Calculated properties

Cu3AgCd2I8 in C2 | hybrid DFT (HSE06) | mean bond length at the Ag site for 4-fold coordination: 2.842 Å | mean bond length at the Cu site for 4-fold coordination: 2.655 Å
Sn$_2$Zn$_2$Ag$_3$CuS$_8$ in P1, no. 1 | DFT (r2SCAN) | mean bond length at the Ag site for 4-fold coordination: 2.548 Å